Computed values

| Formula | System | Functional | Remark | Length of the new Si-O bond in the product [Å] |
|---|---|---|---|---|
| amorphous SiO2 surface bearing 4.1 OH groups per nm² | reaction O-H* + Si(nPr)(OMe)3 → O-Si(nPr)(OMe)2* + MeOH (Si(nPr)(OMe)3 = trimethoxy(propyl)silane), 1.45 nm² cell | r2SCAN+rVV10 | one patch of a glass that a learned potential made; the slab has a lower form | 1.63 |